We ran DFT-PBE on GdRuPdSi2 (I-4m2) and found that its formation energy is -0.9 eV/atom.